beta-silicon nitride, Zr_Si center | r2SCAN meta-GGA | distance from the Zr atom to its nearest neighbour, N (charge -4) 1.91 Å | displacement of the Zr atom from the lattice site (charge -4) 0.75 Å